Calculated properties

| crystal | symmetry | system | theory | remark | result |
|---|---|---|---|---|---|
| Cs<sub>2</sub>SeS<sub>2</sub> | #36 | - | DFT (r2SCAN) | - | cell volume per atom 35.8 Å3/atom |
| PbPdBN | #129 | - | DFT (r2SCAN) | - | density of states N(E) averaged over approximately E<sub>F</sub> ± 0.2 eV 0.150 states/eV per atom |
| Ag4Mg5Tl | P4/mmm | +4.5% biaxial strain in the (001) plane | vdW-DF3-opt2 | - | calculated band gap E<sub>g</sub> 0.00 eV |
| CrZr<sub>2</sub>NbN<sub>4</sub> | #12 | - | MACE-MPA-0 (machine-learned potential) | - | incompressibility 218 GPa |
| Mn<sub>3</sub>As | #223 | - | hybrid DFT (HSE06) | doubtful: it includes the strain energy of another functional's geometry | ΔH<sub>f</sub> 0.71 eV/atom |
| RbAuF<sub>6</sub> | #148 | - | vdW-DF-C09 | - | calculated lowest direct band-gap energy E<sub>dir</sub> 1.921 eV |
| Sb<sub>2</sub>CuTe<sub>4</sub> | #156 | - | rev-vdW-DF2 | - | ΔH<sub>f</sub> 0.05 eV/atom |
| C<sub>6</sub>F<sub>4</sub>I<sub>2</sub> | #14 | (001) plane strained biaxially by +1% | HSE06+D3 | - | maximum first-shell F–neighbour separation r<sub>max</sub> 1.338 angstrom |